| crystal | space group | case | functional | longest distance from V to its first shell of neighbours [Å] | strain normal to the (001) plane [%] |
|---|---|---|---|---|---|
| VSn3S6Se2 | P2/m, No. 10 | under biaxial strain of -1.6% in the (001) plane | PBE+D3(BJ) | 2.495 | 1.822 |